Formula, Symmetry, Method, Remark, NbPtS₂Se₂–NbPtS₂Te₂ mixing energy (Cm endmembers as reference) [meV/atom]
NbPtS2TeSe, P1, DFT (LDA), doubtful: it includes the strain energy of another functional's geometry, 5.679